Task: estimate the rev-vdW-DF2//r²SCAN+rVV10 result for the reaction [C4H9S]* + HfCpCl3 → Cl* + [C4H9S]Hf(C5H5)Cl2 (HfCpCl3 = trichloro(cyclopentadienyl)hafnium) at a full inhibitor layer of butanethiol (bound by BuSH → C4H9S* + ½ H2; 5.7 per nm²) on clean Ru(0001) (1.57 nm² of surface per supercell) (remark: not checked against measurements; from a constrained structure, not a true saddle).
Answer: transition-state level, with the zero of energy at the separated reactants 4.24 eV and barrier height measured from the adsorbed state 4.68 eV

Task: estimate the optB88-vdW//rev-vdW-DF2 result for Cu(CF3C(O)CC(CF3)O)(cod) adsorbed on Al-terminated θ-CuAl2(001) (cod: 1,5-cyclooctadiene) (remark: the same calculation in rev-vdW-DF2 missed its lab check; some starts fell apart, so it may be short-lived).
Answer: formation energy w.r.t. Cu(s) + CH4(g) + H2O(g) + HF(g) + H2(g) 14.40 eV

Q: What does LAK on r²SCAN geometries give for an O atom (bonded to 2 Ga and 2 Zn; 2.71 Å from the defect) at an O vacancy holding one H (charge -1; as H on metal; the missing O was bonded to 2 In and 2 Zn; nearest metals In at 2.1 Å, Zn at 2.2 Å, Zn at 2.3 Å, In at 2.4 Å and In at 2.8 Å) in In-Ga-Zn oxide (amorphous, 4:2:3 metal atomic ratio) (remark: such values missed their lab check; a learned potential made the glass; it may ionize in a larger cell; metals trap two of the electrons, and in HSE06 such forms are almost never as stable as charge +1)?
A: The C_Q(¹⁷O) is -2.90 MHz.

Task: estimate the r²SCAN-D4//ωB97X-D3(BJ) result for the gas-phase dissociative electron attachment e⁻ + InMe2(hfac) → InMe2 + hfac⁻ (hfac: hexafluoroacetylacetonato) (remark: not checked against measurements).
Answer: minimum energy thermochemically required for the reaction at 0 K 0.35 eV

Task: estimate the r²SCAN+rVV10 result for the band of the Ge-H stretch of GeH2 bonded to two Si (the higher in wavenumber of 2 such; one mode per cell) at the reacting site before the step Cl* + H* → HCl(g) (with one atom from each of two neighbouring top atoms that aren't dimerised (GeH-Cl and GeH-H); each site atom also has an outer H) on H/Si(001)-(2×1) (fully covered apart from the reacting sites) (computational cell 2.4 nm² in area).
Answer: mean bond length ⟨r⟩ of the stretching bonds 1.526 Å and axial component of the bond's Cartesian interatomic force constant 15.9 eV/Å²

Q: What does rev-vdW-DF2//r²SCAN+rVV10 give for Si2Cl6 adsorbed on a full inhibitor layer of butanethiol (bound by BuSH → C4H9S* + ½ H2; 6.1 per nm²) on clean Cu(111) (1.48 nm² of surface per supercell) (remark: not checked against measurements)?
A: The molecular adsorption energy (negative if bound) is -0.34 eV.

Task: estimate the PBEsol on r²SCAN geometries result for Cu migration by the vacancy mechanism in NiAl (space group Pm-3m) (on Ni's site, paired with a vacancy of Ni) (remark: the same calculation in r2SCAN missed its lab check; an upper bound).
Answer: Q at fixed vacancy concentration 2.67 eV

Q: What does r²SCAN + T-matrix and Boltzmann transport give for Cr on C's site in 4H-SiC (space group P63mc) (4H polytype, quasi-cubic (k) C site, charge +1, 3 unpaired electrons, Cr relaxed off the site, like an interstitial beside a vacancy, no free-carrier scattering, 1e20 defects/cm³) (remark: this method missed its lab check on dopants that give free carriers; the defect's scattering is probably a little low; leaves out scattering by the defect's spin or reorientation)?
A: The mean phonon-defect scattering rate τ⁻¹ at 2 THz from the force-constant perturbation VK alone is 0.43 ns⁻¹, the mean phonon-defect scattering rate τ⁻¹ at 3 THz from the force-constant perturbation VK alone is 2.9 ns⁻¹, the mean phonon-defect scattering rate τ⁻¹ at 4 THz from the force-constant perturbation VK alone is 15 ns⁻¹, the mean phonon-defect scattering rate τ⁻¹ at 6 THz from the force-constant perturbation VK alone is 140 ns⁻¹, the mean phonon-defect scattering rate τ⁻¹ at 8 THz from the force-constant perturbation VK alone is 190 ns⁻¹ and the mean phonon-defect scattering rate τ⁻¹ at 12 THz from the force-constant perturbation VK alone is 160 ns⁻¹.